## Ta(NMe2)5 adsorbed on bare CoSi2(111), ending in a Si-Co-Si trilayer, coverage 0.91 per nm², intact
rev-vdW-DF2 results
remark: at best metastable, as a reacted form is lower in r2SCAN+rVV10
shortest bond from adsorbate N to surface Si: 1.98 Å

## hydrogen interstitial defect in a-In-Zn-O, In/Zn = 1/5, mean over O sites bonded to 2 In + 2 Zn
DFT-r2SCAN results
remark: a learned potential made the glass; not checked against measurements
energy offset from the mean O site, q = +1: 0.08 eV

## barium-doped ZrO2 in the polar Pca2_1 phase, Ba on 3.12% of cation sites with compensating V_O on 1.56% of O sites, (111) film at +3% biaxial strain, one quasi-random Zr31BaO63 cell
r2SCAN+rVV10 results
remark: not checked against measurements
calculated band-gap energy (counting any defect levels): 4.20 eV

## fragmentation of a free BiO molecule into the Bi⁻ anion and atomic oxygen upon electron capture
PBE0-D3(BJ)//ωB97X-D3(BJ) results
remark: not checked against measurements
thermodynamic threshold (T = 0 K): 2.35 eV

## the gas-phase dissociation AcOEt → CH3C(O)OCH2 + CH3, parent molecule: ethyl acetate
PBE0-D3(BJ)//ωB97X-D3(BJ) results
remark: not checked against measurements; a structure keeps a stray imaginary mode
bond strength (BDE, 0 K): 3.67 eV

## surface reaction BN(ads) → B(ads) + N(ads) on Si-terminated TaSi2(10-12)
rev-vdW-DF2 results
remark: not checked against measurements; the surface itself rearranges
reaction energy with each species adsorbed separately: -0.15 eV

## α-cristobalite SiO2(101) with a surface fluorine density of 4.9 nm⁻², etch step (*O)2SiF2 + HCl(g) → (*O)SiClF2 + *OH (HCl breaking the Si-O back bond; once the site has reacted with 1 HF), 1.63 nm² cell
r2SCAN+rVV10 results
slab valence band maximum (VBM) including surface states, relative to vacuum, before reaction: -9.26 eV
lowest unoccupied level of the slab relative to the vacuum level before reaction: -2.27 eV
difference in outward supercell dipole between the transition state and the starting surface (TS minus surface): -0.31 e Å

## monoclinic indium gallium zinc oxide (P2/m), aluminum incorporated on the zinc sublattice next to nitrogen incorporated on the oxygen sublattice, Ga and Zn ordered in rows, charge 0, on the O site with 2 Ga at 1.89 to 1.90 Å and 2 Zn at 1.99 to 2.34 Å, atom: Al with 4 O at 1.82 to 1.93 Å and 1 N at 1.99 Å, part of the defect
DFT-r2SCAN results
net Bader charge on Al in the ground state: 2.50 e